{"compound": "Li2AgAuHfS4", "space_group": "I222, no. 23", "method": "HSE06", "computed Eg^dir [eV]": 2.921}
{"compound": "Rb2PdTe2", "space_group": "Immm, no. 71", "method": "LDA", "computed Eg^dir [eV]": 1.067}
{"compound": "MgS", "space_group": "P3m1, no. 156", "method": "r2SCAN", "computed Eg^dir [eV]": 4.144}
{"compound": "AgMn2GaTe4", "space_group": "I-42m, no. 121", "method": "MS0", "computed Eg^dir [eV]": 1.522}
{"compound": "AgCd2AlS4", "space_group": "I-42m, no. 121", "method": "PBEsol", "computed Eg^dir [eV]": 1.280}
{"compound": "ordered Zn0.5Cd0.5P2", "space_group": "Pc, no. 7", "method": "r2SCAN+D4", "computed Eg^dir [eV]": 1.925}
{"compound": "Sc2InGaN4", "space_group": "Cmmm", "method": "DD-r2SCANH", "computed Eg^dir [eV]": 1.514}
{"compound": "K3Ag3Bi2", "space_group": "R-3m, no. 166", "method": "DD-r2SCANH+SOC", "computed Eg^dir [eV]": 1.457}
{"compound": "Mg2Cd5Se2Te5", "space_group": "R3m, no. 160", "method": "mBEEF", "computed Eg^dir [eV]": 1.023}
{"compound": "ordered HfS1.25Te0.75", "space_group": "Pm, no. 6", "system": "uniaxial [100] strain of -0.8%", "method": "HISS+SOC", "remark": "doubtful", "computed Eg^dir [eV]": 0.560}
{"compound": "LuInB2O6", "space_group": "R-3", "method": "PBEsol+D3", "computed Eg^dir [eV]": 4.170}
{"compound": "Bi3AsTe6", "space_group": "R3m", "method": "rVV10", "remark": "doubtful: the gap is so narrow that the bands may be crossed or inverted", "computed Eg^dir [eV]": 0.138}